First-principles data

With r2SCAN+rVV10, we obtain for VSnAs2 (Cm) a density of 6.13 g cm⁻³, an E_hull (compound itself excluded from the hull) of 199 meV/atom, an E_coh per atom of 3.81 eV atom⁻¹ and a total DOS at the Fermi energy of 0.18 per eV per atom.

With r2SCAN+rVV10, we obtain for LiF (lithium fluoride) a density of 2.75 g cm⁻³, an E_hull (compound itself excluded from the hull) of -767 meV/atom and an E_coh per atom of 4.46 eV atom⁻¹. Measurements on it find a density of 2.639 g/cm³ (rock salt, X-ray) and a cohesive energy of 203.8 kcal/mol, or 4.419 eV per atom.

Calculations on CrO3Sb (No. 148) with r2SCAN+U+rVV10 yield a density of 5.08 g cm⁻³.

With r2SCAN+rVV10, we obtain for BiInNbTe5 (No. 1) a density of 6.59 g cm⁻³, an E_hull (compound itself excluded from the hull) of 26 meV/atom, an E_coh per atom of 3.45 eV atom⁻¹ and a total DOS at the Fermi energy of 0.10 per eV per atom.

Calculations on B3Mn5 (No. 140) with DFT (r2SCAN) yield a density of 7.00 g cm⁻³, an E_hull (compound itself excluded from the hull) of 42 meV/atom, an E_coh per atom of 4.65 eV atom⁻¹ and a total DOS at the Fermi energy of 0.39 per eV per atom.

Calculations on BiIrO6Sc (No. 149) with r2SCAN+rVV10 yield a density of 7.81 g cm⁻³, an E_hull (compound itself excluded from the hull) of 42 meV/atom and an E_coh per atom of 5.28 eV atom⁻¹.

With DFT (r2SCAN), we obtain for AsRh4Te3 (No. 25) a density of 9.48 g cm⁻³, an E_hull (compound itself excluded from the hull) of 127 meV/atom, an E_coh per atom of 4.28 eV atom⁻¹ and a total DOS at the Fermi energy of 0.49 per eV per atom.

Calculations on Zr4Sb3 (I-43d) with DFT (r2SCAN) yield a density of 7.52 g cm⁻³, an E_hull (compound itself excluded from the hull) of 41 meV/atom, an E_coh per atom of 5.13 eV atom⁻¹ and a total DOS at the Fermi energy of 0.72 per eV per atom.